First-principles data

## Pd$_3$Au$_4$Cu intermetallic (#12), (010) surface, thickness t = 6.0 Å
r2SCAN+SOC results
remark: doubtful
density of states within about 0.2 eV of the Fermi level: 0.691 states/eV per atom

## Ti$_8$In$_2$N$_4$SeS (#44)
BEEF-vdW results
remark: doubtful: it includes the strain energy of another functional's geometry
energy of mixing from Ti4InN2S and Ti4InN2Se in the P-6m2 structure: 5.978 meV/atom

## Nb3AlC2N2 (P3m1), neutral N vacancy (next to 1 Al and 3 Nb), 32-atom cell, from the pure elements
r²SCAN results
defect formation energy: 2.5 eV

## HfNbMn$_2$ intermetallic (#225), (110) surface, thickness t = 4.3 Å
optB88-vdW results
work function: 3.6 eV

## M'-yttrium tantalate (#13), scandium on the tantalum site (Sc$_\text{Ta}$), 1 out of 4
r²SCAN results
lattice constant a: 5.183 Å
lattice constant b: 5.456 Å
lattice constant c: 5.284 Å
mean distance from the doped site to its 6 nearest neighbours: 2.105 Å
change in volume per atom: 0.894 %

## Hf$_2$ZrIrN (hafnium zirconium iridium nitride) (#63)
PBEsol results
volume: 16 Å³/atom

## V$_2$MoRu intermetallic (#123), neutral vanadium monovacancy (v$_\text{V}$), 32-atom supercell, elemental reference states
WC results
remark: doubtful: it includes the strain energy of another functional's geometry
defect formation energy: 3.4 eV

## Pb$_2$CdSe$_2$Te (#164)
MACE-MPA-0 (machine-learned potential) results
bulk modulus: 46 GPa

## Sc4SnGeO4 (Cmmm)
r²SCAN results
mean distance from Ge to its 20 nearest neighbours: 3.546 Å

## TaIrNiZn intermetallic (#119), platinum on the iridium site (Pt$_\text{Ir}$), 1 out of 8
PBEsol+DMFT results
largest lasting moment of a d shell in the paramagnet: 0.111 μB
largest instantaneous moment of a d shell: 1.021 μB

## SrAuP (strontium gold phosphide) (#187), (11-20) surface, thickness t = 6.4 Å
r²SCAN results
surface energy: 0.9 J/m2

## Ba$_2$CuN$_2$ (barium copper nitride) (#139), neutral copper monovacancy (V$_\text{Cu}$), 25-atom supercell, elemental reference states
LDA results
remark: doubtful: it includes the strain energy of another functional's geometry
defect formation energy: 2.7 eV

## Cs$_2$NaMnH$_6$ (cesium sodium manganese hydride) (#164), (11-20) surface, thickness t = 6.2 Å
r2SCAN+rVV10 results
electron affinity: 1.1 eV

## Rh$_4$NiPdZn$_6$ intermetallic (#139)
optB88-vdW results
remark: doubtful: it includes the strain energy of another functional's geometry
energy of formation: -0.4 eV/atom

## CrMoC (chromium molybdenum carbide) (#46)
LDA results
density of states within about 0.4 eV of the Fermi level: 0.824 states/eV per atom

## SrRh2Zn2 (Fmmm), Cd substituting for Zn (5-fold site), 1 in 12
PET-MAD-S 1.6 (machine-learned potential) results
substitution energy: 0.7 eV